Formula & Symmetry & System & Theory & Remark & Seebeck coefficient S at T = 600 K and doping concentration 1e+18 cm⁻³ [μV K⁻¹] & Seebeck coefficient S at T = 600 K and doping concentration 1e+19 cm⁻³ [μV K⁻¹] & Seebeck coefficient S at T = 600 K and doping concentration 1e+20 cm⁻³ [μV K⁻¹] & Seebeck coefficient S at T = 600 K and doping concentration 1e+21 cm⁻³ [μV K⁻¹] \\
\hline
monoclinic SrTeSe$_2$ & Pm, no. 6 & hole carriers & r²SCAN + SOC & The undoped crystal's own electrons and holes change the coefficient by 10 μV/K or more up to 10¹⁸ per cm³ at 600 K and up to 10¹⁹ at 900 K, and the second set's often at heavier doping and lower temperature too. Those values, of which some even have their sign reversed, hang on the gap, and on giving electrons and holes the same relaxation time. r2SCAN usually makes a gap too narrow. HSE06 gives these bands a gap of 0.78 eV & 415 & 361 & 190 & 78 \\